Calculated properties

Q: What does Boltzmann equation in PET-MAD, on a structure that the potential relaxed and DFT didn't give for orthorhombic strontium fluoroberyllate [Pna2_1] (temperature: 300)?
A: The mean lattice thermal conductivity κ_L at 300 K (BTE, machine learning potential) is 1.04 W/mK, the MLIP-BTE lattice thermal conductivity κ_L in the best-conducting direction at 300 K is 1.17 W/mK, the LTC in the most thermally resistive direction at 300 K from the phonon Boltzmann equation with MLIP force constants is 0.89 W/mK, the anisotropy factor κ_lat(max)/κ_lat(min) at T = 300 K from the BTE with MLIP force constants is 1.32, the orientation-averaged phonon thermal conductivity at 300 K excluding phonon-isotope scattering (BTE with MLIP force constants) is 1.04 W/mK and the MLIP-predicted mean relative line width of the phonon modes at 300 K from the Peierls-Boltzmann equation is 6.4 %.

Q: What does r2SCAN+rVV10 give for orthorhombic RaAsS3 [Cmc2_1]?
A: The theoretical bandgap is 1.6 eV.

Task: estimate the r2SCAN result for orthorhombic rubidium aluminum bismuth hydride Rb2AlBiH2 [Imm2] (gap: own, wavelength: 589, thickness: 500).
Answer: birefringence (λ = 589 nm) 0.983

Q: What does r2SCAN give for orthorhombic Si3P2 [Imma]?
A: The electron band mass is 0.32 m_e.

Task: estimate the DD-r2SCANH with spin-orbit coupling result for hexagonal KGeAs [P6_3mc].
Answer: theoretical bandgap 1.0 eV

Task: estimate the r2SCAN, of the electrons alone, at long wavelengths result for tetragonal Cs2K7O3I3 [P4/mmm].
Answer: index of refraction 1.742 and n_max − n_min 0.042

Q: What does r2SCAN give for hexagonal barium calcium fluoride Ba2CaF6 [P-62m]?
A: The electronic part of the relative permittivity (ε_el) is 2.47, the wavenumber of the softest optical phonon is 73 cm⁻¹ and the phonon ω_max is 400 cm⁻¹.

Task: estimate the HSE06 result for rhombohedral Pb2LuSbO6 [R3].
Answer: theoretical bandgap 4.1 eV